Calculated properties

| Crystal | Symmetry | Theory | Remark | Formation energy from the elements [eV per atom] |
|---|---|---|---|---|
| Sc5Sb4O | Immm | DFT-r2SCAN | - | -1.28 |
| BaLa5S8 | I-4 | r2SCAN+D4 | - | -2.57 |
| Mo2Ir3Co3 | Pm | MS2 | doubtful: it includes the strain energy of another functional's geometry | -0.22 |
| Zr2TiS4Se2 | P3m1 | r2SCAN+D3(BJ) | - | -1.64 |
| YAgCd | C2/m | DFT-HSE06 | doubtful: it relaxed to a cell whose proportions differ from the given one's by over 8% | -0.33 |
| Ta2Pt2AlIn | P-4m2 | DFT-PBEsol | - | -0.52 |
| SbAlBP3 | Imm2 | rSCAN | doubtful: it includes the strain energy of another functional's geometry | -0.02 |
| V3Ni4 | I4/mmm | DFT-r2SCAN | - | -0.18 |
| RhAgPtAl5 | P3m1 | MS-PBEl | - | -0.58 |
| NbNi2Si2 | I4/mmm | RPA@r2SCAN | - | -0.50 |
| IrCo3Ag3Cu | P-4m2 | OFR2 | doubtful: it includes the strain energy of another functional's geometry | 0.41 |
| Ca2CoZn2 | Immm | DFT-PBEsol | - | -0.07 |
| CaLaIr4As4 | P4/mmm | DFT-HSE06 | doubtful: it includes the strain energy of another functional's geometry | -0.80 |
| Fe3Ru2Pt4Ni3 | P2/m | PET-OMat-S (machine-learned potential) | not the ground state | -0.07 |
| Y4GaInN6 | C2/m | DFT-PBEsol | - | -1.19 |
| CeLi2In | Fm-3m | optPBE-vdW | - | -0.20 |